Q: What does r2SCAN give for Fe2Rh3BeAl4 (#123)?
A: The maximum on-site magnetic moment is 2.12 μ_B, the net magnetization is 0.00 T, the modulus of the electron spin polarization P(EF) is 0.00 % and the energy change from FM to the most stable non-FM ordering is -10 meV per magnetic atom.

Task: estimate the r2SCAN+rVV10 result for Co6SiP2 (I4/mmm).
Answer: average volume per atom 11.3 Å^3/atom

Task: estimate the r2SCAN result for Fr3OI (#221).
Answer: magnetic moment per atom 0.00 μB/atom

Q: What does HSE06 give for MgCdSe2 (I-42d)?
A: The theoretical smallest direct gap is 2.51 eV, the D_calc is 4.44 g/cm³ and the decomposition energy (negative if stable) is 4 meV atom⁻¹.

Task: estimate the r2SCAN+U result for CaNiScO4 (#2).
Answer: D_calc 4.55 g/cm³, decomposition energy (negative if stable) 29 meV atom⁻¹ and DOS(EF) 0.06 per eV per atom

Q: What does r2SCAN give for MgPdCu (P21/m)?
A: The D_calc is 7.53 g/cm³, the decomposition energy (negative if stable) is 27 meV atom⁻¹, the crystal binding energy relative to isolated atoms is 3.69 eV/atom and the DOS(EF) is 0.28 per eV per atom.

Task: estimate the a test of r2SCAN+U's magnetic order (no splitting calculated) result for NiFeHTeO6 (P1) (remark: not an altermagnet).
Answer: average altermagnetic splitting ⟨ΔE⟩ from HSE06 0.000 eV

Task: estimate the r2SCAN+U result for CoRh3O6 (C2).
Answer: magnetic moment per atom 0.20 μB/atom

Q: What does derived from DFT (r2SCAN) give for Cs12GaGe4NbS18 (#8)?
A: The Eg (r2SCAN starting point of G0W0) is 2.10 eV.

Task: estimate the r2SCAN+rVV10 result for the (11-1) surface of Ag4SeS (P21).
Answer: surface energy γ 0.54 J/m2

Task: estimate the r2SCAN result for LaYMgO4 (#62).
Answer: D_calc 4.84 g/cm³, decomposition energy (negative if stable) 66 meV atom⁻¹ and crystal binding energy relative to isolated atoms 6.50 eV/atom

Task: estimate the r2SCAN result for SrMo2O4 (P21/m).
Answer: average volume per atom 13.0 Å^3/atom